Hf2NiAl3 (P63/mmc) by r2SCAN → current spin polarisation (positive for majority spin) -8 %, minimum plasma frequency over all directions 2.56 eV, max. eigenvalue of the ω$_{p}$ tensor 4.15 eV, resistivity–MFP product 16.4 10⁻¹⁶ Ω m², resistivity times electron mean free path along the axis where the product is smallest 10.0 10⁻¹⁶ Ω m², worst-axis ρλ product 24.2 10⁻¹⁶ Ω m²
monoclinic Al$_{7}$La$_{2}$ (31-1) (C2/m) by r2SCAN → work function φ 3.8 eV
cubic calcium indium oxide (100) (Fd-3m), same facet, different termination by r2SCAN (remark: may be polar) → γ$_{surf}$ 1.6 J m⁻²
orthorhombic BiPd$_{2}$Ba (Pnma) by r2SCAN → cell volume per atom 26 Å³/atom